Computed values

[r²SCAN+D3(BJ)] Hf3VC3N (space group R3m): volume = 11.3 Å³/atom
[PBEsol+D3(BJ)-ATM] Sc3Pd2Al3Ga (space group P-6, #174): volume = 16.9 Å³/atom
[WC] LiAgCrO4 (space group I-4, #82), uniaxial strain ε = +1.2% along [001]: volume = 14.4 Å³/atom
[PET-MAD-S 1.6 (machine-learned potential)] ordered Ga0.75Al0.25N (space group P3m1, #156), uniaxial strain ε = -0.8% along [0001]: volume = 11.1 Å³/atom